Calculated properties

Ti2NbSn (Fm-3m, cubic), Al_Sn center, 1 out of 8 by DFT (r2SCAN) => lattice constant a 6.559 Å, mean distance between the dopant and its 8 nearest neighbours 2.787 Å, per-atom volume change ΔV/V_0 -0.711 %
ordered ZnS0.5Te0.5 (Cm, monoclinic) by r²SCANh => computed maximum gap around the Fermi energy 1.277 eV, computed ε(lowest unoccupied) − ε(highest occupied) 1.277 eV [observed: ZnS0.5Te0.5 (alloy): band gap = 2.36 eV]
ordered ScZrFeSi1.5Ge0.5 (Cm, monoclinic) by hybrid DFT (HSE06) => formation enthalpy -0.57 eV/atom
Li2IrI2Br4 (C2/m, monoclinic) by PBEsol+SOC => near-Fermi-level density of states (DOS, window half-width ≈ 0.4 eV) 0.438 states/eV per atom
NbSn2S6 (P-31m, trigonal), freestanding sheet, layer number N = 1 by DFT (LDA) => near-Fermi-level density of states (DOS, window half-width ≈ 0.2 eV) 0.240 states/eV per atom
ordered Hf2BiSb0.5P0.5 (P-3m1, trigonal) by mTASK => near-Fermi-level density of states (DOS, window half-width ≈ 0.4 eV) 0.259 states/eV per atom
BaLaNSe (Pca21, orthorhombic) by DFT-PBEsol => atomic volume 29.3 Å3/atom
BaRhPt2Ga4 (R-3m, rhombohedral) by DFT-PBEsol => computed E_gap 0.00 eV